Crystal, Space group, Case, Method, Remark, Result
bare IrO2(110), -, surface O atom (bonded to 2 Ir; level with the surface's top heavy atom; one of 6 alike), PBEsol ΔSCF on r2SCAN+rVV10 geometries, "its lab check passed, but had no case like this; the thin slab distorts", O 1s core-electron binding energy (CEBE) from EF on a scale anchored to one measured line 528.77 eV; O 1s chemical shift referenced to the substrate's own O 1s line -1.82 eV
amorphous Ga-Zn-O with Ga:Zn = 5:1, -, "H atom (nearest O at 0.989 and 2.92 Å; its O has Ga at 1.90 Å (which has 5 O), Ga at 1.96 Å (4 O)) at an O vacancy holding two H (charge +1; as one H on metal and a hydroxyl; the missing O was bonded to 3 Ga; nearest metals Ga at 1.8 Å, Ga at 1.9 Å, Ga at 2.3 Å, Zn at 2.8 Å and Ga at 3.0 Å)", LAK on r2SCAN geometries, a learned potential made the glass; this form is never the stable one in HSE06, atomic s spin population ρs in the PAW sphere -0.004 electrons
amorphous SiO2 with 4.1 OH per 100 Å² of surface, -, "reaction O-H* + Ru(EtCp)2 → O-Ru(EtCp)* + EtCpH (Ru(EtCp)2 = bis(ethylcyclopentadienyl)ruthenium) at a full inhibitor layer of butyl(dimethylamino)dimethylsilane (bound by SiMe2(nBu)(NMe2) + H* → SiC6H15* + C2H7N; 2.1 per nm²), 1.45 nm² supercell", ωB97M-V//r2SCAN+rVV10, not checked against measurements; an unconfirmed saddle; one patch of a glass that a learned potential made; the slab has a lower form, "transition-state level, with the zero of energy at the separated reactants 1.95 eV; activation barrier from the adsorbed state 2.81 eV"
single interstitial Mo atom in a-SiOCN:H with 11% H, -, "net charge +1, Fermi energy at midgap, cell average over ground-state sites", DD-PBE0 on r2SCAN geometries, not checked against measurements; the glass is a bond-switching model, E_sol vs. isolated Mo atom -1.72 eV
surface-hydroxylated (0001) α-Al2O3 (areal density of bridging OH = 15.3 nm⁻²), -, "C atom (in C5H5Ru; bonded to H, 2 C and Ru; one of 5 alike) of the adsorbed product of the step O-H* + RuCp2 → O-Ru(C5H5)* + CpH, adsorbed at a surface density of 0.73 × 10¹⁴ per cm²", HSE06 ΔSCF on r2SCAN+rVV10 geometries, not checked against measurements; the product may have lower forms, "core-level C 1s binding-energy shift (relative to C bonded to H, 2 C and Ru in gaseous RuCp2) -1.37 eV"
the reaction CCHCCHCO* → CHCCHC* + CO* on Ni(111), -, -, RPBE//rev-vdW-DF2, not checked against measurements, reaction energy with each species adsorbed separately -0.86 eV
clean InP(001) with the (2×4) mixed-dimer reconstruction, -, "reaction In(CH3)3(g) → In(CH3)2* + CH3* (dissociative adsorption; In(CH3)2 goes to the P atom and CH3 to the In atom) at the two atoms of one dimer (bare In and bare P), 2.77 nm² surface cell", transition-state theory on RPBE//r2SCAN+rVV10, r2SCAN+rVV10 missed its lab check on barriers, log10 of the rate in s⁻¹ per unoccupied site for gas-phase reactant at 1 Torr crossing the barrier at 400 °C -1.1; log10 of the rate in s⁻¹ per unoccupied site for gas-phase reactant at 1 Torr crossing the barrier at 550 °C -0.8; log10 of the rate in s⁻¹ per unoccupied site for gas-phase reactant at 1 Torr crossing the barrier at 700 °C -0.6
aluminum vacancy on the Al/Ni-terminated (110) face of NiAl in the CsCl structure, -, ideal bulk termination, GGA-PBEsol, not checked against measurements, "effective formation energy E_f,eff at T = 300 °C, referenced to the stoichiometric bulk 1.71 eV"
BaF2, Fm-3m, "cleavage on the (111) plane, fluorite-type structure, cut between atomic planes 1.79 Å apart, with F outermost on both sides", r²SCAN, on a k-mesh that may miss the band edges, calculated bandgap at a rigid opening displacement of 0.15 Å 7.34 eV; calculated bandgap at a rigid opening displacement of 0.3 Å 7.25 eV; calculated bandgap at a rigid opening displacement of 0.45 Å 7.16 eV; calculated bandgap at a rigid opening displacement of 0.6 Å 7.08 eV; calculated bandgap at a rigid opening displacement of 0.8 Å 6.99 eV; calculated bandgap at a rigid opening displacement of 1.05 Å 6.89 eV
the reaction cyclo[C(CH3)(SiCl2)CHCHCHCH]* → cyclo[C(CH3)(SiCl)CHCHCHCH]* + Cl* on Si-terminated PtSi(011) (axes b < a < c), -, -, harmonic transition-state theory on r2SCAN+rVV10//rev-vdW-DF2, the same calculation in rev-vdW-DF2 missed its lab check on barriers, "log10(k1/s⁻¹), forward step, T = 200 °C 7.8; log10(k1/s⁻¹), forward step, T = 300 °C 8.8; log10(k1/s⁻¹), forward step, T = 400 °C 9.5"
an isolated pair of neutral Ge and Ta atoms, -, "lowest electronic state found, classical scattering by the repulsive part of the potential, by centre-of-mass energy", scalar-relativistic ωB97M-V, not checked against measurements, MTCS at 100 eV 4.58 Å²; MTCS at 300 eV 2.93 Å²; MTCS at 1000 eV 1.66 Å²; MTCS at 3000 eV 0.933 Å²
rutile TiO2, -, "(100) film at -0.5% biaxial strain, space group Pnnm, the ideal rutile cell's axes", r2SCAN+rVV10, not checked against measurements, a 4.613 Å; unit-cell dimension b 4.561 Å; c 2.936 Å; Vf.u. 30.89 Å³
SiI3OH adsorbate on a Mo/Si-terminated (110) slab of tetragonal MoSi2, -, -, r2SCAN+rVV10//rev-vdW-DF2, the same calculation in rev-vdW-DF2 missed its lab check, "binding energy to the surface (negative if bound) -2.90 eV; formation energy (gas-phase reference states: H2O, SiH4, HI, H2) -5.85 eV"
"SiFI3 on δ-Ni2Si(100), Ni-terminated, in the b < a < c axis setting", -, -, rev-vdW-DF2, this method missed its lab check on binding energies, "ΔG_ads (harmonic approximation, 200 °C, 10 Pa) -0.42 eV; ΔG_ads (harmonic approximation, 300 °C, 10 Pa) -0.15 eV; ΔG_ads (harmonic approximation, 400 °C, 10 Pa) 0.12 eV"
fluorite-type CoSi2, Fm-3m, -, optB88-vdW//rev-vdW-DF2, -, heat of formation at 298 K from harmonic phonons -0.361 eV atom⁻¹
gaseous GaMe(NH2)2, -, name: diamido(methyl)gallium, ωB97M-V without VV10//ωB97X-D3(BJ), not checked against measurements, average static electronic dipole polarizability 8.94 Å³
pair of neutral P and Os atoms in vacuum, -, best candidate found for the electronic ground state, scalar-relativistic r2SCAN, -, HOMO energy at 2 Å -5.06 eV
amorphous HfO2 with 6.7 OH per 100 Å² of surface, -, "reaction [C4H9O3P]H* + Hf(OtBu)4 → [C4H9O3P]Hf(OtBu)3* + tBuOH (Hf(OtBu)4 = tetrakis(tert-butoxo)hafnium) at a full inhibitor layer of butylphosphonic acid (bound by BuPO3H2 + OH* → PC4H10O3* + H2O; 3.3 per nm²), less one molecule per cell,, cell footprint 1.19 nm², gas pressure set to 10 Pa", transition-state theory on ωB97M-V//r2SCAN+rVV10, not checked against measurements; crowded by its periodic images; one patch of a glass that a learned potential made; with estimated vibrations, kB T² d ln k/dT for the reaction from the adsorbed state at 250 °C 0.75 eV; log10 of the rate constant from the adsorbed state in s⁻¹ at 250 °C 3.5
amorphous In-Zn-O with In:Zn = 2:1, -, "In atom (bonded to 6 O; 3.86 Å from the defect) at interstitial H (charge -1; as H on metal; nearest metals Zn at 1.6 Å, In at 2.1 Å, In at 3.1 Å, In at 3.6 Å and Zn at 3.6 Å)", r²SCAN, "not checked against measurements; a learned potential made the glass; usually not the lowest form at this charge; without the cell's charged background, about 0.2 eV higher per unit of positive charge; with the core hole its sign may differ", "ΔEB(In 1s, initial state) with respect to the pristine-film In average -0.57 eV; initial-state contribution to the In 1s binding energy shift, referenced to the same atom with no defect present -0.17 eV"
the gas-phase reaction cod → cyclo[CCH2CH2CHCHCH2CH2CH] + H, -, "cod: 1,5-cyclooctadiene", r2SCAN-D4//PBE0-D3(BJ), not checked against measurements, ΔrH(298 K) 409.5 kJ/mol
the aqueous reaction H2O + SiH(GeH3)2(SiH3) → SiH(OH)(GeH3)2 + SiH4, -, "undissociated molecules at 1 mol/L in pure water, no explicit solvent", PBE0-D3(BJ)/SMD//B3LYP-D4, checked against only a few measurements, free-energy change ΔG from reactants to products at 25 °C -42.4 kJ/mol
zinc-blende GeSi, F-43m, Sr on Si's site, DD-RSH-CAM, not converged with the cell's size; a charge may not be stable, (-1/0) level relative to the valence band maximum 0.59 eV; (-1/0) level's depth below the conduction band minimum 0.42 eV
pair of neutral Fe and Ga atoms in vacuum, -, "lowest electronic state found, relative to the separated-atom limit", scalar-relativistic LDA, not checked against measurements, potential energy of interaction with the atoms 1.2 Å apart 33.51 eV; potential energy of interaction with the atoms 1.3 Å apart 20.49 eV; potential energy of interaction with the atoms 1.4 Å apart 11.96 eV; potential energy of interaction with the atoms 1.5 Å apart 6.518 eV; potential energy of interaction with the atoms 1.6 Å apart 2.886 eV; potential energy of interaction with the atoms 1.8 Å apart -0.752 eV
amorphous InGaZnO4 of low density (5.24 g/cm³), -, "O atom (neighbours Ga at 1.89 Å (which has 4 O), In at 2.05 Å (5 O), In at 2.09 Å (6 O); 3.39 Å from the defect) at interstitial H (charge -1; as H on metal; nearest metals Ga at 1.6 Å, Zn at 2.4 Å, Zn at 2.4 Å, Zn at 2.8 Å and In at 3.0 Å)", HSE06 on r2SCAN geometries, such values missed their lab check; a learned potential made the glass; usually not the lowest form at this charge, ¹⁷O C_Q 5.86 MHz; EFG asymmetry parameter η 0.41